DFT results

* monoclinic HfO2 [P21/c], interstitial W, charge +1, spin 1/2, about C1 symmetry, nucleus: O with 3 Hf at 2.03 to 2.12 Å, 2.93 Å from the atom with the most spin: r2SCAN on HSE06 geometries (remark: in a test radical the isotropic part was over 25% off the all-electron value) isotropic ¹⁷O hyperfine constant A_iso -22.9 MHz, axial component of the ¹⁷O hyperfine tensor, (A∥ − A_iso)/2 -4.29 MHz
* alpha-quartz SiO2 [P3221], Al on Si's site next to a vacancy of O, charge 0, spin 1/2, about C1 symmetry, nucleus: O with 1 Si at 1.60 Å and 1 Al at 1.68 Å, 3.35 Å from the atom with the most spin: r2SCAN on HSE06 geometries (remark: this charge is never the stable one; in a test radical the isotropic part was over 25% off the all-electron value) isotropic ¹⁷O hyperfine constant A_iso -25.2 MHz, axial component of the ¹⁷O hyperfine tensor, (A∥ − A_iso)/2 -5.36 MHz
* theta-Al2O3 [C2/m], vacancy of O, charge +1, spin 1/2, on the O site with 3 Al at a mean 1.83 Å, about Cs symmetry, nucleus: O with 3 Al at 1.76 to 1.89 Å, 3.45 Å from the atom with the most spin, mean of 2 alike: HSE (remark: this charge is never the stable one) isotropic ¹⁷O hyperfine constant A_iso -10.0 MHz, axial component of the ¹⁷O hyperfine tensor, (A∥ − A_iso)/2 -2.11 MHz, CQ(¹⁷O) 3.48 MHz, asymmetry parameter η 0.11, spin density integrated over the atom's Voronoi cell 0.017 electrons, atomic s spin population ρs (PAW sphere) 0.001 electrons